First-principles data

According to rev-vdW-DF2, Al(CH3)3 adsorbed on Al-terminated θ-CuAl2(001) precovered with 3.8 (Cp) per nm² (1.83 nm² cell) (remark: the surface itself rearranges; the search may have missed a lower arrangement of the layer) has a longest Al–C bond in the adsorbed species of 1.99 Å.